The reaction B(C2H5)3(g) → B(C2H5)2* + C2H5* (dissociative adsorption; B(C2H5)2 goes to the N atom and C2H5 to the In atom) at two bonded surface atoms (bare In and bare N) on adsorbate-free InN(10-10) (1.61 nm² surface cell) was studied in r2SCAN+rVV10, where its new B-N bond length in the product equals 1.45 Å and its new C-In bond length in the product equals 2.18 Å.